r²SCAN+rVV10 gives a surface Ru atom (bonded to 2 H and 9 Ru, and to C of the adsorbate; 0.2 Å above the adsorbate-free surface's top heavy atom) beside reacted hexafluorobutadiene (turned into C4HF6 (with H from the slab, on Ru)) on Ru(0001), with a full layer of H in fcc hollows (coverage 0.99 per nm²) (remark: other products may be lower) a Ru-H bond length (min) of 1.78 Å, a maximum Ru–H bond length of 1.80 Å, a shortest Ru–Ru bond length of 2.62 Å, a longest Ru–Ru bond length of 2.81 Å and a d(Ru–C_ads) of 2.25 Å.